Calculated properties

r²SCAN run on In5Li [No. 123] finished: density of states N(E) averaged over approximately EF ± 0.2 eV = 0.434 states/eV per atom
HISS+SOC run on PoO2 [No. 225], (001) in-plane biaxial strain of +3%, no out-of-plane cell relaxation finished: lowest zone-centre optic mode frequency (negative when imaginary) = -200.5 cm^-1
GGA-PBEsol run on AlInMgSe2S2 [No. 5] finished: polycrystalline shear modulus in the Voigt-Reuss-Hill approximation = 16.66 GPa, aggregate Young's modulus Y (VRH) = 42.87 GPa, frequency of the highest optical mode at Γ in the computed cell = 437.6 cm^-1, enthalpy of mixing ΔH_mix from the I-4 end members MgInAlSe4 and MgInAlS4 = 2.001 meV/atom, isotropic Poisson ratio (VRH) = 0.287, longitudinal wave velocity of the polycrystalline aggregate = 3.894 km s⁻¹
GGA-PBEsol run on CaInP [P3m1] finished: lowest zone-centre optic mode frequency (negative when imaginary) = 136.2 cm^-1